GGA-PBEsol gives a P(O) center in m-hafnium(IV) oxide (net defect charge -1, phosphorus shifted from the triply coordinated oxygen position on relaxation) an interatomic distance between P and the closest of the hafnium atoms neighboring it or its unrelaxed position of 2.39 Å, a P–Hf stretching force constant for the nearest Hf among the neighbors of P and of its initial site of 10.7 eV/Å², a phosphorus–hafnium separation (2nd closest Hf atom neighbouring P or its initial position) of 2.39 Å, a spring constant for stretching between phosphorus and the 2nd closest hafnium atom adjacent to it or to its initial position of 11.9 eV/Å², a d(P–Hf) for the 3rd closest Hf neighboring P or its starting site of 2.58 Å and a P–Hf stretching force constant for the 3rd nearest Hf among the neighbors of P and of its initial site of 4.5 eV/Å².
RPBE//r²SCAN+rVV10 gives the ligand transfer O* + TaF5 → O-TaF4* + F*, which hands F to a top In atom (originally bonded to 5 O) on bare bixbyite-type In2O3(111) (cell area 1.78 nm²) (remark: not checked against measurements) an adsorption energy E_ads prior to reaction, with negative values for exothermic adsorption of -1.14 eV.
ωB97X-D3(BJ) gives the transition state of the gas-phase protolysis Ti(NH2)2CpCl + NH3 → Ti(NH2)3Cp + HCl (on the singlet surface) an interatomic distance R(Ti-Cl) of the cleaving bond of 4.33 Å, a Mayer bond order (MBO) of the Ti–Cl bond being broken of 0.00, an interatomic distance R(H-N) of the cleaving bond of 3.77 Å, a Mayer bond order (MBO) of the H–N bond being broken of 0.00, a length of the developing titanium–nitrogen bond of 1.91 Å and a Mayer bond order between the bond-forming Ti and N atoms of 1.14.
transition-state theory on rev-vdW-DF2//r²SCAN+rVV10 predicts that the reaction B-O-H* + Ti(OMe)4 → B-O-Ti(OMe)3* + MeOH (next cycle's ligand exchange; following O-H* + BCl3 → O-BCl2* + HCl and then O-BCl2* + H2O → O-BCl(OH)* + HCl and then O-BCl(OH)* + H2O → O-B(OH)2* + HCl; the grafted B is bonded to one O of the surface) on hydroxylated α-cristobalite SiO2(101) (single silanols, 4.9 OH/nm²) (simulation cell of area 1.63 nm²) (remark: r2SCAN+rVV10 missed its lab check on barriers; the products lie above the transition state) has a log10(k/s⁻¹) from the adsorbed state at 100 °C of 6.9, a log10(k/s⁻¹) from the adsorbed state at 200 °C of 8.0, a log10(k/s⁻¹) from the adsorbed state at 300 °C of 8.8 and a log10(k/s⁻¹) from the adsorbed state at 400 °C of 9.3.
ωB97M-V//r²SCAN+rVV10 predicts that the etch step *Zn + *OH + HF(g) → *Zn-F + H2O(g) (HF turning OH into H2O, with its F going to Zn) on amorphous InGaZnO4 with an OH coverage of 6.9 nm⁻² (cell area 1.16 nm²) (remark: not checked against measurements; one patch of a glass that a learned potential made; the saddle covers only part of the step; the surface is metastable, as it has a lower form) has an intrinsic activation energy (relative to the adsorbed reactant) of 0.04 eV, a relative energy of the transition state, with the separated reactants as zero of -0.79 eV and an energy barrier of the back reaction from the adsorbed products of 0.45 eV.
r²SCAN gives a Pd(Nb) center in ferroelectric lithium metaniobate [R3c, no. 161] a shortest Pd–O bond length, q = -4 of 2.11 Å, a Pd displacement from the ideal lattice site, charge state -4 of 0.11 Å, a shortest Pd–O bond length, q = -5 of 2.16 Å and a Pd displacement from the ideal lattice site, charge state -5 of 0.08 Å.
GGA-PBEsol gives a single cobalt adatom on Cu(111) whose surface layer is a quarter Ge (remark: the same calculation in r2SCAN+rVV10 missed its lab check on metal adatoms; the added element's arrangement is assumed) an adatom adsorption energy, E_ads = E(slab+atom) − E(slab) − E(atom) of -3.245 eV.
B3LYP-D4/C-PCM gives the intermediate in the aqueous oxidation of the Ge-Ge bond of Ge(OGeH3)2(GeH3)-GeH3 (a cluster model of germanium under its native oxide) by H2O2 (3 further explicit waters, etchant at 1 mol/L, multistep oxidation; at this point: adduct) a Ge–Ge distance to the leaving group of 2.461 Å.
r²SCAN predicts that the (Ca(Al) + v(N)) complex in wurtzite aluminium nitride (net spin moment: 0 μB for charge 0, 1 μB for charge -1) (remark: the carrier changes its orbital on the way; from an extrapolated curve; such barriers missed their lab check, and real ones can be far lower) has a classical electron capture barrier at charge 0 from the configuration coordinate diagram of 0.00 eV.
GGA-PBEsol predicts that indium as a solute on the (111) face of iridium (Ir) [Fm-3m, no. 225] (In dopant occupying a surface Ir lattice site in the middle of the terrace, one dopant per 8.1 Å step length, non-reconstructed (332) vicinal slab, 12.5 Å terraces, close-packed B-step with a triangular microfacet) (remark: converged only to about 0.04 eV) has a work function change relative to the clean surface of -0.21 eV.
r²SCAN ΔSCF on r²SCAN+rVV10 geometries predicts that an F atom (bonded to S; one of 5 alike) of intact adsorbed SF6 on clean m-ZrO2(-111) (surface coverage 0.75 nm⁻²) (remark: not checked against measurements) has an initial-state term of ΔE_B(F 1s) relative to F attached to S in SF6 gas of 0.72 eV.
TASK gives Zn on Si's site near the interface of pseudomorphic Si0.75Ge0.25 on Si(001) (2.0 Å into the Si from interface 1, at a site bonded to 4 Si) (remark: one site in one model; a charge may be bound only by the small cell; the same calculation in HSE06 missed its lab check) a U_eff = E(q+1) + E(q−1) − 2E(q) at q = 0 of 0.22 eV.
PBE0-D4//rev-vdW-DF2 gives solid In(C8H18PS2)3 (C8H18PS2 has SMILES CC(C)CP(=S)([S-])CC(C)C) (crystal of discrete molecules packed in R-3, 2 f.u. in the primitive cell) (remark: the same calculation in rev-vdW-DF2 missed its lab check on differences between like compounds) a static sublimation energy without vibrational contributions of 178.7 kJ mol⁻¹, a latent heat of sublimation at 298 K of 175.9 kJ mol⁻¹ and a change in D4 dispersion energy on sublimation (static, gas minus crystal) of 193.2 kJ mol⁻¹.
r²SCAN+rVV10 predicts that moly disulfide (MoS2) [P63/mmc, no. 194] (2H, uniaxial tensile stress along [0001]) has a strain energy at 1% tensile strain of 0.2 meV per atom, a strain energy at 2.5% tensile strain of 1.4 meV per atom, a strain energy at 5% tensile strain of 4.9 meV per atom, a strain energy at 7.5% tensile strain of 9.5 meV per atom, a strain energy at 8.8% tensile strain of 12.0 meV per atom and a strain energy at 10% tensile strain of 14.5 meV per atom.
r²SCAN-D4//ωB97X-D3(BJ) predicts that the product complex of the gas-phase protolysis NiCp(NO) + HI → NiI(NO) + CpH (spin multiplicity 1) (remark: not checked against measurements; spin-contaminated) has a H_rel (298 K, separated reactants as zero) of -23.7 kJ mol⁻¹.
r²SCAN+rVV10 gives the ligand transfer F* + SiHCl(CH3)2 → Cl* + SiHF(CH3)2, which hands Cl to a top Li atom (originally bonded to 5 F) on LiF (100) surface (cell area 1.18 nm²) (remark: this method missed its lab check on barriers; the saddle covers only part of the step) an intrinsic activation energy (relative to the adsorbed reactant) of 0.94 eV, a relative energy of the transition state, with the separated reactants as zero of 0.57 eV and an energy barrier of the back reaction from the adsorbed products of 0.09 eV.
DFT-LDA predicts that antipolar orthorhombic (Pbca) ZrO2 with Ba on 3.12% of the cation sites and Ta on 6.25% of the cation sites (stress-free, one quasi-random Zr29Ta2BaO64 cell) (remark: not checked against measurements) has an energy difference from the polar Pca2_1 phase, E − E(Pca2_1) of -15.0 meV per formula unit.
LAK on r²SCAN geometries predicts that an In atom (bonded to 5 O; 3.48 Å from the defect) at an O vacancy (charge +2; the missing O was bonded to 2 In and 1 Ga; nearest metals In at 2.3 Å, Ga at 2.3 Å, In at 2.4 Å, Ga at 3.2 Å and In at 3.4 Å) in In-Ga-O in the amorphous phase (In:Ga at. ratio 3:1) (remark: such values missed their lab check, which had only other elements; a learned potential made the glass; includes a lasting rearrangement of the glass) has a nuclear quadrupole interaction constant C_Q(¹¹⁵In) of -141 MHz.
HSE predicts that Cr on In's site in zinc-blende InP [F-43m] (in its lowest form at each charge) has a change in defect formation energy at -1.5% volumetric strain under hydrostatic deformation, charge state -1, Fermi level at the VBM of -51 meV, a change in defect formation energy at +1.5% volumetric strain under hydrostatic deformation, charge state -1, Fermi level at the VBM of 46 meV, a ΔE_f at -2% biaxial strain in the (001) plane, lowest-energy defect orientation, q = -1, E_F = E_VBM of -205 meV, a ΔE_f at +2% biaxial strain in the (001) plane, lowest-energy defect orientation, q = -1, E_F = E_VBM of -184 meV, a change in defect formation energy at -1% strain under uniaxial stress along [110] for charge state -1, most favorable orientation, Fermi level at the VBM of -86 meV and a change in defect formation energy at +1% strain under uniaxial stress along [110] for charge state -1, most favorable orientation, Fermi level at the VBM of -46 meV.
r²SCAN+rVV10//rev-vdW-DF2 predicts that the reaction AlH(iPr-amd)* → Al(iPr-amd)* + H* on Al/Cu-terminated θ-CuAl2(101) (iPr-amd: N,N'-diisopropylacetamidinate) (remark: the same calculation in rev-vdW-DF2 missed its lab check) has an E_TS − E_IS, with the adsorbed reactant as initial state of 0.20 eV.
ωB97M-V//ωB97X-D3(BJ) gives the gas-phase dissociation Ti(OMe)4(OMe2)⁺ → Ti(OMe)4 + Me2O⁺ (remark: not checked against measurements) a 0 K dissociation energy of 1.98 eV.
PBE0-D3(BJ)//ωB97X-D3(BJ) predicts that the exchange reaction InF3(g) + SiH2Cl2(g) → InHF2(g) + SiHCl2F(g) (remark: not checked against measurements) has a ΔH of reaction at 298 K of -126.5 kJ mol⁻¹.
HISS predicts that C_3≡C• dangling bond near the interface of SiO2 on diamond(111) (0.9 Å into the diamond from interface 1) (remark: one site in one model; the same calculation in HSE06 failed its lab check on Si and SiC) has a transition level above valence band of diamond (+1/0) of 0.08 eV and a transition level above valence band of diamond (0/-1) of 3.73 eV.
r²SCAN+rVV10 predicts that the initially bare TiO2-terminated tetragonal SrTiO3(001) surface with 2 F in place of each of 7.4 O per nm² (cell area 1.21 nm²) (remark: a rebuilt layer, which a real surface needn't reach; from a provisional projection; the slab may be too thin) has an average Sr-O back-bond ICOHP before surface modification (bonds that stay intact, surface Sr that receives 1 added F) of -0.57 eV and a ⟨ICOHP⟩ of intact Sr–O backbonds, after modification, surface Sr with 1 added F of -0.55 eV.